Computed values

amorphous ternary oxide containing gallium and zinc in a mole ratio of 5 to 1, Ga atom (bonded to 5 O; 3.78 Å from the defect) at an O vacancy (charge 0; the missing O was bonded to 2 Ga and 1 Zn; nearest metals Ga at 1.6 Å, Ga at 1.7 Å, Zn at 2.6 Å, Ga at 3.0 Å and Ga at 3.3 Å) by r2SCAN (remark: not checked against measurements; a learned potential made the glass; with the core hole its sign may differ) → initial-state Ga 1s binding energy relative to the average for gallium in the defect-free film 0.05 eV, initial-state ΔBE(Ga 1s) vs. the same atom without the defect -0.12 eV
amorphous multicomponent oxide with In, Ga and Zn cations in a mole ratio of 1:4:1, Ga atom (bonded to 4 O; 3.12 Å from the defect) at interstitial H (charge +1; as a hydroxyl; nearest metals Ga at 2.4 Å, Zn at 2.5 Å, Ga at 3.1 Å, Ga at 3.2 Å and Ga at 3.3 Å) by r2SCAN (remark: not checked against measurements; a learned potential made the glass; includes a lasting rearrangement of the glass; without the cell's charged background, about 0.2 eV higher per unit of positive charge; with the core hole its sign may differ) → initial-state Ga 1s binding energy relative to the average for gallium in the defect-free film 0.08 eV, initial-state ΔBE(Ga 1s) vs. the same atom without the defect 0.16 eV
amorphous ternary oxide containing gallium and zinc in a mole ratio of 2 to 1, Ga atom (bonded to 4 O; 2.94 Å from the defect) at interstitial H (charge -1; as H on metal; nearest metals Ga at 1.6 Å, Ga at 2.5 Å, Zn at 2.6 Å, Ga at 2.9 Å and Ga at 3.1 Å) by r2SCAN (remark: not checked against measurements; a learned potential made the glass; usually not the lowest form at this charge; without the cell's charged background, about 0.2 eV higher per unit of positive charge; with the core hole its sign may differ) → initial-state Ga 1s binding energy relative to the average for gallium in the defect-free film 0.09 eV, initial-state ΔBE(Ga 1s) vs. the same atom without the defect -0.07 eV
amorphous In-Ga oxide (In:Ga = 1:5), Ga atom (bonded to 5 O; 3.92 Å from the defect) at an O vacancy holding one H (charge -1; as H on metal; the missing O was bonded to 1 In and 2 Ga; nearest metals Ga at 1.4 Å, Ga at 1.6 Å, In at 2.4 Å, Ga at 2.8 Å and Ga at 3.4 Å) by r2SCAN (remark: not checked against measurements; a learned potential made the glass; metals trap two of the electrons, and in HSE06 such forms are almost never as stable as charge +1; without the cell's charged background, about 0.2 eV higher per unit of positive charge; with the core hole its sign may differ) → initial-state Ga 1s binding energy relative to the average for gallium in the defect-free film -0.11 eV, initial-state ΔBE(Ga 1s) vs. the same atom without the defect -0.08 eV
amorphous Ga-Zn oxide (Ga:Zn = 1:2), Ga atom (neighbours O at 1.84, 1.86 and 1.87 Å; H at 1.66 Å; nearest metal Zn at 2.71 Å; 1.66 Å from the defect) at an O vacancy holding one H (charge +1; as H on metal; the missing O was bonded to 1 Ga and 2 Zn; nearest metals Ga at 1.7 Å, Zn at 1.9 Å, Zn at 3.3 Å, Zn at 3.3 Å and Ga at 3.3 Å) by r2SCAN (remark: not checked against measurements; a learned potential made the glass; without the cell's charged background, about 0.2 eV higher per unit of positive charge; with the core hole its sign may differ) → initial-state Ga 1s binding energy relative to the average for gallium in the defect-free film 0.87 eV, initial-state ΔBE(Ga 1s) vs. the same atom without the defect 0.73 eV
amorphous form of Ga2O3, Ga atom (bonded to 4 O; 3.66 Å from the defect) at interstitial H (charge -1; as H on metal; nearest metals Ga at 1.6 Å, Ga at 2.0 Å, Ga at 3.1 Å, Ga at 3.6 Å and Ga at 3.6 Å) by r2SCAN (remark: not checked against measurements; a learned potential made the glass; usually not the lowest form at this charge; without the cell's charged background, about 0.2 eV higher per unit of positive charge; with the core hole its sign may differ) → initial-state Ga 1s binding energy relative to the average for gallium in the defect-free film 0.30 eV, initial-state ΔBE(Ga 1s) vs. the same atom without the defect -0.16 eV
amorphous In-Ga oxide (In:Ga = 1:2), Ga atom (bonded to 4 O; 3.64 Å from the defect) at an O vacancy holding one H (charge -1; as H on metal; the missing O was bonded to 2 In and 1 Ga; nearest metals Ga at 1.6 Å, In at 2.4 Å, In at 2.5 Å, Ga at 3.2 Å and Ga at 3.4 Å) by r2SCAN (remark: not checked against measurements; a learned potential made the glass; metals trap two of the electrons, and in HSE06 such forms are almost never as stable as charge +1; includes a lasting rearrangement of the glass; without the cell's charged background, about 0.2 eV higher per unit of positive charge; with the core hole its sign may differ) → initial-state Ga 1s binding energy relative to the average for gallium in the defect-free film 0.39 eV, initial-state ΔBE(Ga 1s) vs. the same atom without the defect 0.58 eV
amorphous In-Ga-Zn oxide (In:Ga:Zn = 1:3:2), Ga atom (bonded to 5 O; 2.30 Å from the defect) at an O vacancy holding two H (charge 0; as two H on metals; the missing O was bonded to 1 Ga and 3 Zn; nearest metals Zn at 1.7 Å, Zn at 2.0 Å, Ga at 2.3 Å, Zn at 2.9 Å and Ga at 3.2 Å) by r2SCAN (remark: not checked against measurements; a learned potential made the glass; with the core hole its sign may differ) → initial-state Ga 1s binding energy relative to the average for gallium in the defect-free film 0.30 eV, initial-state ΔBE(Ga 1s) vs. the same atom without the defect 0.51 eV
amorphous ternary oxide containing gallium and zinc in a mole ratio of 1 to 1, Ga atom (bonded to 4 O; 3.57 Å from the defect) at an O vacancy holding two H (charge +2; as one H on metal and a hydroxyl; the missing O was bonded to 2 Ga and 1 Zn; nearest metals Zn at 1.7 Å, Ga at 1.8 Å, Ga at 3.0 Å, Ga at 3.1 Å and Ga at 3.6 Å) by r2SCAN (remark: not checked against measurements; a learned potential made the glass; includes a lasting rearrangement of the glass; without the cell's charged background, about 0.2 eV higher per unit of positive charge; with the core hole its sign may differ) → initial-state Ga 1s binding energy relative to the average for gallium in the defect-free film 0.18 eV, initial-state ΔBE(Ga 1s) vs. the same atom without the defect 0.37 eV
amorphous In-Ga-Zn oxide (In:Ga:Zn = 2:3:1), Ga atom (neighbours O at 1.85, 1.87, 2.15 and 2.16 Å; H at 1.58 Å; nearest metal In at 3.29 Å; 1.58 Å from the defect) at an O vacancy holding two H (charge +2; as one H on metal and a hydroxyl; the missing O was bonded to 2 In and 2 Ga; nearest metals Ga at 1.9 Å, Ga at 2.4 Å, In at 2.5 Å, In at 3.0 Å and In at 3.4 Å) by r2SCAN (remark: not checked against measurements; a learned potential made the glass; without the cell's charged background, about 0.2 eV higher per unit of positive charge; with the core hole its sign may differ) → initial-state Ga 1s binding energy relative to the average for gallium in the defect-free film 0.31 eV, initial-state ΔBE(Ga 1s) vs. the same atom without the defect 0.06 eV
amorphous In-Ga oxide (In:Ga = 2:1), Ga atom (bonded to 4 O; 3.71 Å from the defect) at interstitial H (charge -1; as H on metal; nearest metals Ga at 1.6 Å, In at 2.3 Å, In at 2.9 Å, In at 3.5 Å and In at 3.6 Å) by r2SCAN (remark: not checked against measurements; a learned potential made the glass; usually not the lowest form at this charge; includes a lasting rearrangement of the glass; without the cell's charged background, about 0.2 eV higher per unit of positive charge; with the core hole its sign may differ) → initial-state Ga 1s binding energy relative to the average for gallium in the defect-free film -0.29 eV, initial-state ΔBE(Ga 1s) vs. the same atom without the defect 0.12 eV
amorphous In-Ga-Zn oxide (In:Ga:Zn = 1:3:6), Ga atom (bonded to 4 O; 3.58 Å from the defect) at an O vacancy (charge +2; the missing O was bonded to 4 Zn; nearest metals Zn at 2.4 Å, Zn at 2.8 Å, Zn at 3.0 Å, Zn at 3.1 Å and Ga at 3.6 Å) by r2SCAN (remark: not checked against measurements; a learned potential made the glass; includes a lasting rearrangement of the glass; without the cell's charged background, about 0.2 eV higher per unit of positive charge; with the core hole its sign may differ) → initial-state Ga 1s binding energy relative to the average for gallium in the defect-free film 0.19 eV, initial-state ΔBE(Ga 1s) vs. the same atom without the defect -0.14 eV